At the RPBE at r2SCAN's lattice level, P incorporated on the Ga sublattice (P(Ga)) in GaAs (gallium monoarsenide) (Td configuration in charge state +1) (remark: the cell may be too small) shows an average distance between the defect P and its 4 neighbouring As atoms in a supercell of 64 lattice sites sampled at a single k-point of 2.432 Å.